Simulation summary

Sr12Si3GeO4 in Pm, -3% uniaxial strain along [001] | DFT-PBEsol | ΔE vs. the undeformed cell: 5.937 meV per atom | applied uniaxial stress (σ > 0 for tension): -2.583 GPa
Hg3ZnS2Se2 in Cmm2, -2% uniaxial strain along [100] | DFT-r2SCAN | ΔE vs. the undeformed cell: 1.611 meV per atom | applied uniaxial stress (σ > 0 for tension): -0.958 GPa